Q: What does PW6B95-D3(BJ)//ωB97X-D3(BJ) give for the reactant complex of the gas-phase reaction Al(CH3CH(CH3)O)(CH3)2 + Si(NH2)4 → Al(NHSi(NH2)3)(CH3CH(CH3)O)(CH3) + CH4 (singlet; second reactant: a molecular model of an amino group; surface modeled: silicon nitride) (remark: not checked against measurements)?
A: The enthalpy minus the summed enthalpies of the isolated reactants, all at 298 K is -115.2 kJ mol⁻¹.

Q: What does ωB97M-V//ωB97X-D3(BJ) give for the reactant complex of the gas-phase abstraction HfI4 + H → HfI3 + HI (doublet) (remark: not checked against measurements; strong spin-orbit coupling is left out)?
A: The enthalpy minus the summed enthalpies of the isolated reactants, all at 298 K is -30.5 kJ mol⁻¹.